Simulation summary

crystal & symmetry & theory & result \\
\hline
RbAsO$_2$ & Pbcm, no. 57 & r2SCAN & computed minimum direct band gap 4.31 eV \\
Rb$_2$CuNiF$_6$ & P4/mbm, no. 127 & r²SCAN+U & E$_f$ -2.5 eV per atom \\